| Compound | System | Theory | Shortest centre–ligand Zn–S bond distance [Å] | Longest Zn–S distance from the central atom to a ligand [Å] | θ_S-Zn-S [°] |
|---|---|---|---|---|---|
| gaseous Zn(SMe)2⁻ | doublet, anion of: bis(methanethiolato)zinc | ωB97X-D3(BJ) | 2.295 | 2.305 | 114 |
| gaseous Zn(SH)2⁺ | doublet, cation of: bis(sulfanyl)zinc | ωB97X-D3(BJ) | 2.116 | 2.293 | 178 |